First-principles data

At the PBEsol + transition-state theory with r²SCAN vibrations level, the Ir vacancy on Si-terminated MnP-type IrSi(011) (ideal cut, lowest-energy termination) (remark: the same calculation in r2SCAN missed its lab check on pure metals' adatoms; the perfect crystal would probably distort at 0 K; a lower path may exist; the crystal distorts easily, so it may depend on the cell; may not be converged with the cell's size) shows a log10 of the surface mass-transport diffusivity δD in cm³/s at 100 °C (along [100], stoichiometric crystal) of -56.7, a log10 of the surface mass-transport diffusivity δD in cm³/s at 300 °C (along [100], stoichiometric crystal) of -39.7 and a log10 of the surface mass-transport diffusivity δD in cm³/s at 400 °C (along [100], stoichiometric crystal) of -35.0.